DFT results

Calculations on Li$_2$Sr$_5$Ca$_{10}$Si$_4$S$_{18}$ (P3m1) with r2SCAN+rVV10 with independent particles and HSE06's gap yield a difference in optical absorption threshold between polarizations of 2.00 eV, a high-frequency dielectric constant ε$_∞$ in the independent-particle approximation of 5.08, a theoretical maximum solar cell efficiency for a film 500 nm thick of 23.6 % and an abs. coeff. (589 nm) of 1.41 per μm.
Calculations on Cu$_3$MoO$_6$ (Ia-3) with r2SCAN+U yield a bulk modulus K of 179 GPa.
With optB88-vdW, we obtain for InTiGePSe$_6$ (R3) a mass density of 4.76 g cm⁻³ and an energy above the lowest-energy combination of other phases of 85 meV atom⁻¹.
Calculations on LiBeSb (F-43m) with r2SCAN+rVV10 yield a magnetic moment per atom of 0.00 μB/atom.
With r2SCAN, we obtain for ZrMn$_2$Fe$_3$ (R3m) a volume per atom of 14.0 Å3/atom.
With r2SCAN+U, we obtain for Ni$_4$SiO$_7$ (P6$_3$) a formation energy of -1.57 eV per atom.
With r2SCAN, we obtain for MgGaAlO4 (Imma) (temperature: 300, grain: 20) a maximum directional lattice thermal conductivity at 300 K from the Boltzmann transport equation with r2SCAN of 41.72 W/(m·K), a lattice contribution to the thermal conductivity at 300 K (directional average, single isotope per element, r2SCAN + BTE) of 40.91 W/(m·K), a τ$_{4ph}$⁻¹/τ$_{tot}$⁻¹ for heat-carrying modes (r2SCAN-BTE, T = 300 K) of 2.2 %, a κ-weighted median phonon MFP (r2SCAN, BTE, 300 K) of 124.5 nm, a phononic thermal conductivity κ$_{ph}$ parallel to the crystallographic a axis at 300 K from the BTE at the r2SCAN level of 40.29 W/(m·K) and a lattice contribution to the thermal conductivity along b at 300 K (Boltzmann transport, r2SCAN meta-GGA) of 38.14 W/(m·K).
With r2SCAN, we obtain for the Ti$_3$TaN$_4$ (01-18) surface (R-3m) a surface energy of 1.38 J/m².
With r2SCAN, we obtain for CaYTe$_2$ (P4/nmm) a magnetic moment per atom of 0.00 μB/atom.
Calculations on Mn2Al (I4/mmm) with r2SCAN, for the best-conducting or the mean polarisation (remark: above a zero of ε1 at 2.23 eV that is too damped to count) yield a lowest plasmon energy for the electric field along the most conductive direction or averaged over directions of 16.30 eV.
With r2SCAN, we obtain for antiperovskite Mn$_3$HgN a bulk modulus K of 109 GPa.
With r2SCAN, we obtain for MgTa$_2$Se$_4$ (Pnnm) a bulk modulus K of 82 GPa.
With r2SCAN+rVV10, we obtain for KAcTe2 (R-3m) a modulus of rigidity of 16 GPa and a modulus of elasticity of 41 GPa.
With r2SCAN+rVV10, we obtain for BaPr$_3$Cu$_4$ (P3m1) (remark: 4f moments left out; the magnetic order is undecided) a maximum local magnetic moment of 0.13 μ_B, a J$_s$ of 0.02 T and a spin polarization ratio at the Fermi energy (absolute value) of 5 %.
With r2SCAN, we obtain for Ca$_2$H$_2$Te (I4/mmm) a bulk modulus K of 45 GPa.
With r2SCAN, we obtain for the (010) face of carborundum (SiC) (Pbca) a surface energy of 2.68 J/m². In the lab, SiC (phase not stated) shows a mean surface energy of 2.8 J/m² (ceramic).